Calculated properties

Task: estimate the rev-vdW-DF2 result for CH₃CHI(ads) on Ru(0001) with an initial EtCp coverage of 1.9 per nm² (lateral cell area: 1.59 nm²).
Answer: q_ads (Bader) -0.15 e, ΔΦ (after minus before adsorption) 0.10 eV and largest harmonic frequency of the adsorbed species 2997 1/cm